We ran hybrid DFT (HSE06) on Pb3SnS4 in No. 12 ((001) biaxial strain, ε = +0.75%) and found that its theoretical smallest direct gap is 0.642 eV.
When BaWF6 in No. 225 (-1% uniaxial strain parallel to [001]) is calculated with vdW-DF3-opt1, the energy relative to the unstrained cell is 0.928 meV/atom and the uniaxial stress, positive in tension is -1.285 GPa.